compound & space group & case & method & atomic volume [Å3/atom] \\
\hline
gallium antimonide & - & - & DFT-PBE & 30.4 \\
GaScY$_{6}$N$_{8}$ & C2/m & uniaxial [010] strain of -3% & DFT-PBEsol & 13.1 \\